Q: What does PBEsol give for a copper dopant on a cobalt site in B2 CoSi (1 in 16)?
A: The density of states within about 0.4 eV of the Fermi level is 0.681 states/eV per atom, the spin polarisation near the Fermi level is -25.61 %, the net spin moment of the cell is 5.765 μB and the largest spin moment on one atom is 0.561 μB.

Q: What does PBEsol give for a lithium dopant on an iron site in tetrataenite (FeNi) (1 in 16)?
A: The density of states within about 0.4 eV of the Fermi level is 0.839 states/eV per atom, the spin polarisation near the Fermi level is -25.64 %, the net spin moment of the cell is 48.15 μB and the largest spin moment on one atom is 2.669 μB.

Q: What does HSE06 give for Al6Zn2Sc3Hf (R3m, No. 160)?
A: The density of states within about 0.4 eV of the Fermi level is 0.475 states/eV per atom.

Q: What does HSE06 give for a hafnium dopant on a titanium site in Al2CuPtTi2 (P-6m2, No. 187) (1 in 16) (remark: doubtful: the cells may differ in a second way, such as a distortion that only some of them made, so their differences needn't come from the stated change)?
A: The density of states within about 0.4 eV of the Fermi level is 0.425 states/eV per atom.